First-principles data

We ran r2SCAN on Si$_{As}$ in tetragonal YFe$_{4}$As$_{2}$ (space group P4$_{2}$/mnm, No. 136) (1 in 8) and found that its lattice parameter a is 7.558 Å, its unit-cell parameter c is 3.718 Å, its average bond length at the dopant site (6 nearest neighbors) is 2.402 Å and its lattice volume change on a per-atom basis is -0.226 %.
When rhombohedral ordered MgSe$_{0.25}$Te$_{0.75}$(11$\bar{2}$0) (space group R3m, No. 160) (8.9 Å film) is calculated with HSE06, the calculated smallest direct gap is 3.349 eV.
We ran r2SCAN on Li2BaSrBi2 (space group P-3m1) and found that its atomic volume is 31 Å3/atom.
When Mg4As7P (space group P1) is calculated with HSE06, the E$_{f}$ is -0.4 eV atom⁻¹.